Calculated properties

dissociative electron attachment to gas-phase BH₂(AsH₃) yielding H⁻ and BH(AsH₃) by PBE0-D3(BJ)//ωB97X-D3(BJ) (remark: not checked against measurements; a ground state's spin is unsure; a species has a lower, rearranged form; the neutral has a lower form) → thermochemical threshold energy at 0 K 3.55 eV
gas-phase dissociative electron attachment e⁻ + GeH2(vinyl) → GeH(vinyl)⁻ + H by ωB97M-V//ωB97X-D3(BJ) (remark: not checked against measurements) → thermochemical threshold energy at 0 K 1.32 eV
gas-phase dissociative electron attachment e⁻ + Ta(O)Me3 → TaMe3 + O⁻ by ωB97M-V//ωB97X-D3(BJ) (remark: not checked against measurements; a ground state's spin is unsure; spin-contaminated) → thermochemical threshold energy at 0 K 7.07 eV
the gas-phase dissociative electron attachment e⁻ + H2SO4 → SO2(OH) + OH⁻, parent molecule: sulfuric acid by ωB97M-V//ωB97X-D3(BJ) (remark: not checked against measurements) → thermochemical threshold energy at 0 K 2.17 eV
dissociative electron attachment to gas-phase SbBr₃ yielding Br⁻ and SbBr₂ by PBE0-D3(BJ)//ωB97X-D3(BJ) (remark: not checked against measurements) → thermochemical threshold energy at 0 K -0.49 eV
gas-phase ion-pair formation e⁻ + GaMe(OH2) → Ga(OH2)⁺ + CH3⁻ + e⁻ by CCSD(T)//ωB97X-D3(BJ) (remark: not checked against measurements) → thermochemical threshold energy at 0 K 7.76 eV
gas-phase dissociative electron attachment e⁻ + GaMe → Ga + CH3⁻ by CCSD(T)//ωB97X-D3(BJ) (remark: not checked against measurements) → thermochemical threshold energy at 0 K 2.61 eV
the gas-phase dissociative electron attachment e⁻ + Ru(EtCp)(dmpd) → Ru(dmpd) + EtCp⁻, dmpd: 2,4-dimethylpentadienyl by ωB97M-V//ωB97X-D3(BJ) (remark: not checked against measurements) → thermochemical threshold energy at 0 K 3.72 eV